Formula & Space group & System & Theory & Formation energy [eV per atom] \\
\hline
Ni & Fm-3m & no spin & DFT (r2SCAN) & 0.1 \\
TaNb4Fe4As4 & I4/m & - & DFT (r2SCAN) & -0.4 \\
Ta3AgSi & Cm & - & DFT (r2SCAN) & -0.3 \\
tetragonal Ba2YCu3O6 & P4/mmm & - & DFT (r2SCAN) & -2.1 \\
Mn$_{2}$Rh$_{2}$S$_{5}$ (manganese rhodium sulfide) & R3m & - & r2SCAN+rVV10 & -0.8 \\
ZrOS & Pnma & - & DFT (r2SCAN) & -2.7 \\
ScCr$_{2}$N$_{2}$ (scandium chromium nitride) & R$\bar{3}$m & - & DFT (r2SCAN) & -1.1 \\
Li$_{6}$ZnV$_{3}$O$_{3}$H$_{6}$F$_{23}$ & P3 & - & hybrid DFT (HSE06) & -2.5 \\
MgNi$_{3}$Pd$_{4}$ intermetallic & P4/mmm & - & DFT-PBEsol & -0.2 \\
ScAl4Bi4 & P4/mmm & - & r2SCAN+rVV10 & 0.1 \\
AuV$_{3}$O$_{6}$ (gold vanadium oxide) & Cmc2$_{1}$ & - & r2SCAN+U & -2.2 \\
MgSi$_{2}$B$_{12}$ & Cmc2$_{1}$ & - & DFT (r2SCAN) & -0.1 \\
AgRuO(PO4) & Pnna & - & r2SCAN+rVV10 & -1.5 \\
TaPd$_{2}$Se$_{4}$ (tantalum palladium selenide) & Pmc2$_{1}$ & - & r2SCAN+rVV10 & -0.6 \\
BiSc$_{2}$AlTe$_{5}$ (bismuth scandium aluminum telluride) & P3m1 & - & r2SCAN+rVV10 & -0.9 \\
VSb & P4/nmm & - & r2SCAN+rVV10 & 0.2 \\
Y$_{2}$RuO$_{5}$ (yttrium ruthenium oxide) & I4/m & - & DFT (r2SCAN) & -2.8 \\
Nb$_{2}$CuAl$_{3}$ intermetallic & P6$_{3}$/mmc & - & DFT (r2SCAN) & -0.5 \\
Nb$_{3}$Cr$_{2}$In intermetallic & Fd$\bar{3}$m & - & DFT (r2SCAN) & 0.3 \\
BiGaTiS$_{5}$ (bismuth gallium titanium sulfide) & P2$_{1}$/m & - & r2SCAN+rVV10 & -0.9 \\
In$_{2}$Sn$_{2}$S$_{5}$ (indium tin sulfide) & Pmmn & - & r2SCAN+rVV10 & -0.6 \\
GeRu$_{2}$O$_{5}$ & P2$_{1}$ & - & DFT (r2SCAN) & -1.3 \\
LiMn$_{2}$CuAs$_{2}$ (lithium manganese copper arsenide) & P4/nmm & - & DFT (r2SCAN) & -0.5 \\
GaRuNbO$_{6}$ (gallium ruthenium niobium oxide) & P312 & - & DFT (r2SCAN) & -1.9 \\